Simulation summary

LaPd2Cd3(20-21) (space group P6/mmm)
functional: GGA-PBEsol
surface energy: 1.01 J/m2

Sc6RhN4(1 1 4) (space group I4/mmm)
functional: r²SCAN
surface energy: 1.56 J/m2

orthorhombic Bi4Ti3O12(0 1 0) (space group Aea2)
functional: r²SCAN
surface energy: 0.85 J/m2

NiPtS2Br2(0001) (space group R-3m)
functional: r2SCAN+rVV10
surface energy: 0.15 J/m2

KBiF4(0 0 1) (space group Pnma)
functional: r²SCAN
surface energy: 0.41 J/m2

Tb2ScSe3(01-12) (space group P-3m1)
functional: r²SCAN
surface energy: 0.47 J/m2

MnCoZn2(1 1 2) (space group Immm)
functional: r²SCAN
surface energy: 1.61 J/m2

Ta2CP(10-10) (space group P63/mmc)
functional: r²SCAN
surface energy: 1.98 J/m2